Crystal & Symmetry & Case & Theory & Result \\
\hline
monoclinic Co$_2$Ni$_2$SiGe & Pm & +1.5% uniaxial strain along [001] & DFT (PBEsol) & longest distance from Co to its first shell of neighbours 2.796 Å; mean transverse strain -0.504 % \\
orthorhombic AgNiP & Pnma & - & PET-OMat-S (machine-learned potential) & lowest optical phonon at the zone centre (negative if imaginary) 48.45 cm⁻¹ \\